Calculated properties

amorphous InGaO_x (In/Ga = 1/2), O atom (bonded to 3 In and 1 Ga; 3.47 Å from the defect) at an O vacancy (charge 0; the missing O was bonded to 1 In and 2 Ga; nearest metals Ga at 1.2 Å, In at 2.2 Å, Ga at 2.6 Å, Ga at 2.8 Å and Ga at 3.5 Å) by LAK on r²SCAN geometries (remark: such values missed their lab check; a learned potential made the glass) → electric quadrupole coupling constant C_Q of the O-17 nucleus 2.05 MHz